formula & space group & system & functional & remark & MFP below which phonons contribute 50% of the lattice thermal conductivity [nm] \\
\hline
rhombohedral ZnInGaO₄ & No. 160 & vacancy on the O sublattice, ordered model, (1 Zn + 3 In)-coordinated O site, neutral, 1e20 defects/cm³, 300 K, relaxation-time approximation & HSE06 (partly with r2SCAN force constants) + T-matrix and Boltzmann transport & the same calculation in r2SCAN missed its lab check; the real, disordered material conducts heat much less well; a lower structure may have been missed; this charge state may not be the stable one & 120 \\